First-principles data

Task: estimate the DFT-r2SCAN result for Li₃AuO₃ (space group P4₂/mnm).
Answer: formation enthalpy -1.50 eV per atom

Task: estimate the r2SCAN+rVV10 result for Sb₄Te₃ (space group R3̄m).
Answer: formation enthalpy -0.09 eV per atom

Q: What does r2SCAN+U give for AgVF₇ (space group P2₁/m)?
A: The formation enthalpy is -2.26 eV per atom.

Q: What does DFT-r2SCAN give for CoSi₂ (space group Cmce)?
A: The formation enthalpy is -0.34 eV per atom.
As measured, CoSi2 (Fm-3m) has a formation enthalpy of -24.6 kcal/mol (298 K).

Task: estimate the DFT-r2SCAN result for Co₂BeGe₂ (space group I4/mmm) (non-spin-polarized).
Answer: formation enthalpy 0.17 eV per atom

Task: estimate the r2SCAN+rVV10 result for Hf3Te2 (space group I4/mmm).
Answer: formation enthalpy -0.71 eV per atom

Task: estimate the DFT-r2SCAN result for Sc₂IrIn (space group Fm3̄m).
Answer: formation enthalpy -0.73 eV per atom

Q: What does DFT-r2SCAN give for Ti₂ReCu₂H₂ (space group I4mm)?
A: The formation enthalpy is -0.17 eV per atom.